Calculated properties

* B8MoW [P-6m2]: DFT-r2SCAN bulk modulus B_0 297 GPa
* O12P4Sb [P-1]: r2SCAN+rVV10 atomic volume 13.1 Å^3/atom
* Sb5TiZr3 [P63/mcm]: DFT-r2SCAN magnetic moment per atom 0.00 μB per atom
* TlO(OH) [R3m]: the RPA on parting layers (on PBEsol's orbitals, with r2SCAN+rVV10's spacing and relaxation) E_exf (RPA) 51.1 meV/Å^2
* As2AuIn3Te2 [P-4m2], face: (0 0 1): r2SCAN+rVV10 {001} Wulff area fraction 62 %
* CdBe3S4 [P21]: DFT-HSE06 calculated direct gap E_g^dir 4.55 eV
* Co3GaSc2 (10-11) surface [P63/mmc]: DFT-r2SCAN surface energy γ 1.95 J/m^2
* AlGd2O10RbTa2 [C2/c]: r2SCAN+rVV10 heat of formation -3.37 eV atom⁻¹
* Ag14Eu2Pd3 [R-3m]: DFT-r2SCAN (remark: the magnetic order is undecided) largest site-resolved magnetic moment 6.87 μB, μ_0M 0.45 T, magnitude of the spin polarisation of the Fermi-level density of states 18 %, energy change from FM to the most stable non-FM ordering 0.0 meV per magnetic atom
* CeAg2O3 [C2/m]: DFT-r2SCAN bulk modulus B_0 90 GPa
* ZnHfN2 [P3m1], (01-13) surface: r2SCAN+rVV10 (remark: may be polar) surface energy γ 2.07 J/m^2
* Th2Ni17-type Ni17Y2: DFT-r2SCAN largest site-resolved magnetic moment 0.66 μB, μ_0M 0.45 T, magnitude of the spin polarisation of the Fermi-level density of states 67 %, energy change from FM to the most stable non-FM ordering 23 meV per magnetic atom; vs lab value: saturation moment per atom = 0.259 μB
* N8ReZr7 (311) surface [Fm-3m]: DFT-PBEsol surface energy γ 2.15 J/m^2
* CuIr4O18Sr5 [P1]: DFT-HSE06 calculated energy band gap 2.00 eV
* As2S3 [Pmn21]: r2SCAN+rVV10 magnetic moment per atom 0.00 μB per atom
* Ba3O4Ra (310) surface [Pm-3m]: DFT-r2SCAN surface energy γ 0.50 J/m^2
* Ni3Rh2 [Immm], (110) surface: DFT-r2SCAN work function φ 4.94 eV
* Ag2Cs20Cu8GeMoNb8Te40 [C2]: DFT-r2SCAN atomic volume 40.9 Å^3/atom
* InBrF2 [Cc]: r2SCAN+rVV10 magnetic moment per atom 0.00 μB per atom
* Mo12NbO48SbZr4 [P31m]: r2SCAN+rVV10 heat of formation -2.39 eV atom⁻¹
* B2N2PbZr4 [P-6m2]: DFT-PBEsol modulus of rigidity (G) 110 GPa, tensile modulus 275 GPa
* Cl8GdH32MgN16Zn2 [C2/m]: r2SCAN+rVV10 D_calc 2.41 g cm⁻³, decomposition energy ΔE_d (compound minus competing phases) 178 meV atom⁻¹, cohesive energy of the solid 3.40 eV atom⁻¹
* Co10Sb3 [P63/mmc]: DFT-r2SCAN D_calc 8.28 g cm⁻³, decomposition energy ΔE_d (compound minus competing phases) 179 meV atom⁻¹, cohesive energy of the solid 4.09 eV atom⁻¹, DOS at the Fermi level 0.82 per eV per atom
* AlO4Sb [I41md]: DFT-HSE06 calculated direct gap E_g^dir 3.46 eV, calculated electronic band gap E_g with SOC included 3.46 eV